Simulation summary

amorphous InGaZnO₄, O atom (neighbours Ga at 1.84 Å (which has 4 O), Ga at 1.85 Å (3 O), Zn at 1.93 Å (4 O); 3.35 Å from the defect) at an O vacancy holding one H (charge 0; as H on metal; the missing O was bonded to 2 Ga and 1 Zn; nearest metals Zn at 1.8 Å, Ga at 1.9 Å, Ga at 1.9 Å, Zn at 3.2 Å and In at 3.3 Å) by HSE06 on r²SCAN geometries (remark: a learned potential made the glass; it may ionize in a larger cell; this form is never the stable one in HSE06) → site-projected s spin magnetisation (PAW sphere) 0.008 electrons, atomic p spin population (PAW sphere) 0.063 electrons